MgBeSn₂P₄ (space group I4̄, No. 82); PBEsol (remark: doubtful); electron effective mass 0.25 mₑ
Mg4PdIn (space group I422); LDA; density of electronic states g(E) within roughly 0.2 eV on either side of the Fermi level 0.333 states/eV per atom
ordered ReS₀.₅Te₁.₅ (space group P3̄m1, No. 164); rVV10 (remark: doubtful: the cell is unstable against strain in DFT); stiffness matrix element C11 27.95 GPa; stiffness matrix element C12 46.52 GPa; stiffness matrix element C13 23.85 GPa; stiffness matrix element C33 52.07 GPa; stiffness matrix element C44 11.17 GPa
BaAs₂ (space group P2₁/m, No. 11), in the CaAs₂ lattice; r²SCAN; min. optical phonon freq. at Γ (imag. as negative) 83.51 1/cm
BeZn₄SeTe₄ (space group Imm2, No. 44); PBEsol+U; theoretical band-gap energy 1.54 eV
Ni3In2Bi (space group P-6m2); HSE06; bulk modulus B 110 GPa
BaBe₂PAs (space group I4mm, No. 107); PBEsol; stiffness matrix element C44 44.00 GPa; Poisson's ratio from the Hill-averaged bulk and shear moduli 0.229; longitudinal acoustic velocity (polycrystalline average) 5.210 km/s; polycrystalline shear wave velocity 3.090 km/s; Debye temperature from elastic wave velocities 386.5 K
K3GeSe3 (space group C2/m), -3.6% biaxial strain in the (010) plane; HSE06; theoretical direct band gap 2.951 eV